Simulation summary

[r²SCAN+rVV10] AsF (arsenic monofluoride) (space group P-1, triclinic): volume per atom = 19.0 Å³ per atom
[r²SCAN] alpha-ThSi2-type LaSi2 (space group I41/amd): volume per atom = 21.9 Å³ per atom
[r²SCAN] MgSc3GeN5 (space group Pm, monoclinic): volume per atom = 11.6 Å³ per atom
[r²SCAN+rVV10] MgNiGe3As4 (space group P-1, triclinic): volume per atom = 21.0 Å³ per atom